With SOGGA, we obtain for SnPbGe2CSi3 (space group No. 6) a ΔH_f of 0.4 eV/atom. With DFT (r2SCAN), we obtain for Mg3Cd5S5Te3 (space group P3m1) a ΔH_f of -0.9 eV/atom. Calculations on DyVO4 (space group No. 141) with DFT (r2SCAN) yield a ΔH_f of -3.3 eV/atom. Calculations on GeSn2S2Se4 (space group No. 156) with rSCAN (remark: doubtful: it includes the strain energy of another functional's geometry) yield a ΔH_f of -0.3 eV/atom. With DFT (r2SCAN), we obtain for tetragonal zircon BiVO4 (space group I41/amd) a ΔH_f of -2.1 eV/atom. Calculations on Ta3W2Ru (space group No. 123) with hybrid DFT (HSE06) yield a ΔH_f of -0.3 eV/atom. With HSE06+D3(BJ), we obtain for Ti3Se2S4 (space group C2/m) a ΔH_f of -1.5 eV/atom. Calculations on Mg5TeSe4 (space group No. 71) with DFT (PBEsol) yield a ΔH_f of -1.2 eV/atom.